formula & symmetry & case & method & remark & result \\
\hline
fcc In & - & substitutional Cd dopant, 1 out of 27 & PBE+D4 & - & D(E) averaged from about 0.4 eV below to about 0.4 eV above E$_{F}$ 0.444 states/eV per atom \\
SnSiGe$_{2}$ & #160 & neutral vacant Sn site, cell size N$_{atoms}$ = 28 & GGA-PBE & - & D(E) averaged from about 0.4 eV below to about 0.4 eV above E$_{F}$ 0.251 states/eV per atom \\
SnGeTe$_{2}$ & #31 & - & rVV10 & - & D(E) averaged from about 0.4 eV below to about 0.4 eV above E$_{F}$ 0.084 states/eV per atom \\
intermetallic Ni$_{3}$AgCu$_{2}$Sn$_{2}$ & #65 & - & r²SCAN & - & D(E) averaged from about 0.4 eV below to about 0.4 eV above E$_{F}$ 0.483 states/eV per atom \\
Sc$_{2}$TeSe & #156 & Te-site I (site 2 of 3), 1 out of 9 & PBE+D3(BJ) & - & D(E) averaged from about 0.4 eV below to about 0.4 eV above E$_{F}$ 0.614 states/eV per atom \\
W$_{3}$GeSi$_{5}$ & #8 & Si-site In (site 5 of 5), 1 out of 15 & GGA-PBEsol & - & D(E) averaged from about 0.4 eV below to about 0.4 eV above E$_{F}$ 0.192 states/eV per atom \\
Mg6SnAs & Amm2 & Ag substituting for Mg (next to 10 Mg and 2 Sn), 8.33% Ag & GGA-PBEsol & - & D(E) averaged from about 0.4 eV below to about 0.4 eV above E$_{F}$ 0.359 states/eV per atom \\
Sn2S3Te & P3m1 & Bi substituting for Te, 1 in 4 & revPBE+D3(BJ) & - & D(E) averaged from about 0.4 eV below to about 0.4 eV above E$_{F}$ 0.287 states/eV per atom \\
rhombohedral Sb & R-3m & neutral B interstitial, 32-atom cell & r²SCAN & - & D(E) averaged from about 0.4 eV below to about 0.4 eV above E$_{F}$ 0.292 states/eV per atom \\
intermetallic CoCuAl$_{2}$ & #123 & Al-site Cd, 1 out of 16 & optB88-vdW & - & D(E) averaged from about 0.4 eV below to about 0.4 eV above E$_{F}$ 0.453 states/eV per atom; net spin magnetic moment per cell 0.019 μB; maximum atom-resolved spin moment 0.003 μB \\
Ti$_{4}$AlCN$_{2}$ & #156 & Ti-site Mn (site 6 of 8), doped with 12.5% manganese & LAK & doubtful & D(E) averaged from about 0.4 eV below to about 0.4 eV above E$_{F}$ 0.472 states/eV per atom \\
Ta2NbC3 & P-3m1 & neutral C vacancy (next to 6 Ta), 24-atom cell & r2SCAN+SOC & - & D(E) averaged from about 0.4 eV below to about 0.4 eV above E$_{F}$ 0.352 states/eV per atom \\
BaSrPt2Sb6 & C2 & - & r²SCAN & - & D(E) averaged from about 0.4 eV below to about 0.4 eV above E$_{F}$ 0.413 states/eV per atom \\
TiNi5 & F-43m & neutral Ni-on-Ti antisite, 24-atom cell & r²SCAN & - & D(E) averaged from about 0.4 eV below to about 0.4 eV above E$_{F}$ 1.250 states/eV per atom \\
GaBBi$_{2}$ & #156 & neutral Ga self-interstitial, cell size N$_{atoms}$ = 36 & r²SCAN & - & D(E) averaged from about 0.4 eV below to about 0.4 eV above E$_{F}$ 0.244 states/eV per atom \\
C49 HfSi2 & Cmcm & Zr substituting for Hf, 10% Zr & GGA-PBE & - & D(E) averaged from about 0.4 eV below to about 0.4 eV above E$_{F}$ 0.243 states/eV per atom \\
TiSe2 & - & Sc substituting for Ti in a sheet, 25% Sc & LDA+SOC & - & D(E) averaged from about 0.4 eV below to about 0.4 eV above E$_{F}$ 0.354 states/eV per atom \\
intermetallic Pd$_{2}$AgSn$_{2}$ & #156 & neutral Sn-on-Pd antisite (next to 3 Ag, 3 Pd and 5 Sn), cell size N$_{atoms}$ = 30 & rSCAN & - & D(E) averaged from about 0.4 eV below to about 0.4 eV above E$_{F}$ 0.302 states/eV per atom \\
molybdenum nickel phosphide MoNiP & #189 & P-site As (3-fold site), doped with 16.7% arsenic & PW91 & - & D(E) averaged from about 0.4 eV below to about 0.4 eV above E$_{F}$ 0.671 states/eV per atom \\
InAlSTe2 & - & sheet & GGA-PBEsol & - & D(E) averaged from about 0.4 eV below to about 0.4 eV above E$_{F}$ 0.302 states/eV per atom \\
Ta5NbN6 & Cm & neutral Ta vacancy (site 2 of 4), 24-atom cell & LDA & - & D(E) averaged from about 0.4 eV below to about 0.4 eV above E$_{F}$ 0.248 states/eV per atom \\
MgGa3 & P63/mmc & - & SCAN & doubtful & D(E) averaged from about 0.4 eV below to about 0.4 eV above E$_{F}$ 0.419 states/eV per atom \\
intermetallic Co$_{2}$Ni$_{2}$AlIn$_{3}$ & #107 & - & revPBE & - & D(E) averaged from about 0.4 eV below to about 0.4 eV above E$_{F}$ 0.561 states/eV per atom; spin polarisation of the electronic states near the Fermi level -7.48 %; maximum atom-resolved spin moment 0.697 μB \\
SrMg$_{2}$ Laves phase & - & - & LDA & - & D(E) averaged from about 0.4 eV below to about 0.4 eV above E$_{F}$ 0.709 states/eV per atom \\